DFT results

cubic argon (100) on tetragonal tungsten trioxide (001) by r2SCAN+rVV10 → separation work 0.137 J m-2, shortest nearest-neighbor distance across the interface 3.07 Å, dipole potential step across the interface -0.146 eV